Calculated properties

Calculations on Cd2 S3 Sn1 in P3̄m1, #164 with LDA yield a Voigt–Reuss–Hill shear modulus of 34.34 GPa, a polycrystalline Young's modulus (Hill) of 90.61 GPa, a C11 of 129.5 GPa, a C12 of 59.97 GPa, a C13 of 64.22 GPa and a C33 of 116.2 GPa.